Computed values

We ran r2SCAN on Al incorporated in place of trivalent C (bonded to three Si) near the interface between SiO2 and basal-plane 4H-SiC (0.9 Å into the 4H-SiC from interface 2, the C face, (000-1), of 4H-SiC against SiO2) (remark: one site in one model; includes a wider rearrangement of the stack; its depth differs with its charge; the same calculation in HSE06 missed its lab check) and found that its thermodynamic transition level ε(+4/+2) relative to the 4H-SiC valence band maximum is 0.18 eV, its thermodynamic transition level ε(+2/+1) relative to the 4H-SiC valence band maximum is 1.05 eV and its thermodynamic transition level ε(+1/0) relative to the 4H-SiC valence band maximum is 1.30 eV. When Mg adatom at a close-packed Au(100) step is calculated with transition-state theory on PBEsol with r2SCAN+rVV10's prefactor (remark: the same calculation in r2SCAN+rVV10 missed its lab check on barriers), the hop frequency per pathway on the terrace at 25 °C is 15 s⁻¹, the hop frequency per pathway on the terrace at 100 °C is 3200 s⁻¹, the hop frequency per pathway on the terrace at 250 °C is 1.5e+06 s⁻¹ and the hop frequency per pathway on the terrace at 400 °C is 4.4e+07 s⁻¹. When adsorbed NH + adsorbed O → adsorbed OH + adsorbed N over Pt(111) is calculated with harmonic transition-state theory on optB88-vdW//rev-vdW-DF2 (remark: the same calculation in rev-vdW-DF2 missed its lab check on barriers), the log10 of the forward rate coefficient in s⁻¹ per surface site at 200 °C, for unit coverages of the reactants is -2.3, the log10 of the forward rate coefficient in s⁻¹ per surface site at 300 °C, for unit coverages of the reactants is 0.4, the log10 of the forward rate coefficient in s⁻¹ per surface site at 400 °C, for unit coverages of the reactants is 2.3 and the 300 °C reverse rate constant per site at unit coverages, log10(k/s⁻¹) is 3.1. We ran HSE06 on polar orthorhombic (Pca21) Hf0.5Zr0.5O2 with Zn on 3.12% of the cation sites and W on 3.12% of the cation sites (stress-free, one quasi-random Hf15Zr15ZnWO64 cell) (remark: not checked against measurements) and found that its a-axis length is 5.258 Å, its b lattice parameter is 5.038 Å and its unit-cell parameter c is 5.070 Å. We ran HSE06-D3//r2SCAN+rVV10 on O3 adsorbed on fluorinated monoclinic ZrO2(001), with 7.5 bridging F per nm² (coverage 0.93 per nm², intact) (remark: not checked against measurements) and found that its adsorption energy E_ads (negative = exothermic) is -0.44 eV. We ran r2SCAN+rVV10 on the etch step *TaF3 + *F → TaF4(g) (the Ta is an adatom, and takes F from the terrace) on Ta(110) at a terrace loading of 0.8 F/nm² (1.23 nm² cell) (remark: not checked against measurements; a higher saddle may lie on the way; its electronic state is in doubt) and found that its activation energy is 0.49 eV. When the reaction (CH3)2NNH2* → CH3N(CH2)NH2* + H* on Ru(0001) precovered with 2.9 CH2CHCH2 per nm² (1.02 nm² cell) is calculated with optB88-vdW//rev-vdW-DF2 (remark: the same calculation in rev-vdW-DF2 missed its lab check on clean surfaces' barriers; any barrier to entering the layer is left out), the saddle-point energy with respect to the gaseous reactant is -0.32 eV. We ran r2SCAN on a vacancy–silicon defect pair (VAl–SiAl) in zinc blende aluminum arsenide (space group F-43m) (in its lowest form at each charge) (remark: not checked against measurements) and found that its lowest principal value of the force dipole tensor at defect charge q = -1, Fermi level at the top of the valence band (positive when it dilates the crystal) is -11.0 eV, its P2 (principal elastic dipole components ordered P1 ≤ P2 ≤ P3, positive = expansive), q = -1, EF = E_VBM is -5.1 eV and its largest eigenvalue of the defect force-dipole tensor at charge -1, with the Fermi level at the valence band edge (positive when the defect expands the lattice) is -4.0 eV. When the gas-phase abstraction HfF4 + SiCl3 → HfF3 + SiCl3F is calculated with ωB97M-V//ωB97X-D3(BJ) (remark: this method missed its lab check on transition metals' reaction enthalpies; strong spin-orbit coupling is left out), the molar reaction enthalpy ΔrH at T = 298 K is 12.0 kJ/mol, the ΔGr at 1 bar and 100 °C is 11.1 kJ/mol, the ΔGr at 1 bar and 200 °C is 11.3 kJ/mol, the ΔGr at 1 bar and 300 °C is 11.6 kJ/mol and the ΔGr at 1 bar and 400 °C is 12.0 kJ/mol. We ran LAK on r2SCAN+rVV10 geometries on 2H-stacked MoS2 (P63/mmc) in which oxygen substitutes for 1% of the sulfur atoms (impurity density 3.7×10²⁰ cm⁻³) (bulk layered crystal, periodic array of neutral dopants, at the undoped r2SCAN+rVV10 lattice, no spin-orbit coupling) (remark: the same calculation in HSE06 missed its lab check) and found that its calculated bandgap shift upon doping, measured between the host-like band edges is 0.002 eV. When a silicon–magnesium defect pair (SiHf–MgHf) in monoclinic hafnia (space group P2_1/c) (charge -1, spin 1/2, about C1 symmetry, nucleus: O with 1 Si at 1.72 Å and 1 Hf at 2.20 Å, with the most spin) is calculated with HSE06 (remark: this charge is never the stable one), the PAW-sphere p spin population of the atom is 0.456 electrons. We ran B3LYP-D4/C-PCM on the third transition state of the Si-Ge bond rupture mechanism in the wet etching of SiGe by aqueous OH⁻ (cluster model SiH2(GeH3)-GeH3) (4 further explicit waters, etchant at 1 mol/L, associative path; at this point: H transfer) and found that its length of the Si–Ge bond to the leaving group is 4.153 Å and its absolute value of the imaginary frequency is 1316 cm⁻¹.